wurtzite-structured ZnO(10-10) with no adsorbates, reaction MoO2Cl* → MoO2* + Cl* (further dissociation; following MoO2Cl2 → MoO2Cl* + Cl*; the grafted Mo is bonded to two O of the surface), 1.34 nm² cell / r²SCAN+rVV10 / formed Cl-Zn bond length in the final state (FS) 2.37 angstrom